VRu3 (Pm-3m) by optB88-vdW → bulk modulus 278 GPa